Computed values

crystal & space group & system & functional & remark & ΔE_f [eV/atom] & lab value \\
\hline
Ge3AsP2 & C2/m & - & rVV10 & - & -0.02 & - \\
ZnAl₂SeTe₃ & P1 & - & PET-OMat-S (machine-learned potential) & - & -0.55 & - \\
InZr5N4 & C2/m & - & BEEF-vdW & - & -0.80 & - \\
ScGa2AlN4 & Pm & - & DFT (PBEsol) & - & -1.08 & - \\
Na₂LiRhH₆ & Fm3̄m & - & DFT (PBEsol) & - & -0.40 & - \\
Cd2Hg2ZnSe5 & I-4m2 & - & hybrid DFT (HSE06) & - & -0.60 & - \\
CaV₂O₆ & C2/m & - & DFT (PBEsol) & - & -2.68 & formation enthalpy = -2330 kJ/mol, or -2.683 eV/atom (298 K) \\
WMo₂Ga & P4₂/mmc & - & LAK & doubtful: it includes the strain energy of another functional's geometry & -0.09 & - \\
Y₄SeS₂ & R3̄m & - & PET-OMat-S (machine-learned potential) & - & -1.67 & - \\
Ba₄PdAu & C2/c & - & r²SCAN+rVV10 & - & -0.45 & - \\
SrPtGe & P2₁3 & - & r²SCAN+D3(BJ)+SOC & - & -0.97 & - \\
TiTa2W8 & C2/m & - & MACE-MPA-0 (machine-learned potential) & - & -0.08 & - \\
ScZrTe & P4/nmm & - & r²SCAN+SOC & doubtful: it includes the strain energy of another functional's geometry & -0.84 & - \\
Ba₅V₅O₁₄ & P3̄m1 & - & DFT (r2SCAN) & - & -2.97 & - \\
Mg₂Cu₃Ga & P6₃/mmc & - & hybrid DFT (HSE06) & doubtful: it includes the strain energy of another functional's geometry & -0.24 & - \\
W₄Mo₄SeSTe₁₄ & P1 & - & DFT (LDA) & doubtful: it includes the strain energy of another functional's geometry & -0.27 & - \\
CuNb₂Se₆ & C2/m & 2D slab, 1 layer thick & r²SCAN+D3(BJ) & - & -0.60 & - \\
ZrTi2V2N5 & I4/mmm & - & DFT (PBEsol) & - & -1.55 & - \\
Ba₂PtAs₂ & C2/m & - & PET-OMat-S (machine-learned potential) & - & -0.98 & - \\
ScAl₅As₅Se & P1 & - & DFT (r2SCAN) & - & -0.54 & - \\
Ta₂MnFe & P4/mmm & - & DFT (PBEsol) & - & -0.22 & - \\
TlGaSe₂ & I4/mcm & - & DFT (PBEsol) & - & -0.53 & - \\
Zr₃CoNi₂Al₃ & P6̄2m & - & PET-OMat-S (machine-learned potential) & - & -0.62 & - \\
CdIn₂SnAs₃P & Cm & - & DFT (PBEsol) & - & -0.14 & - \\